cubic BaO3Ti (Pm-3m), +2.4% biaxial strain in the (111) plane / rSCAN / strain energy 17.44 meV atom⁻¹ / mean in-plane stress σ_∥ (positive = tensile) 8.923 GPa
ordered NaTa0.5Nb0.5O3 (R3), -1% biaxial strain in the (0001) plane / PBEsol / strain energy 2.153 meV atom⁻¹ / mean in-plane stress σ_∥ (positive = tensile) -2.666 GPa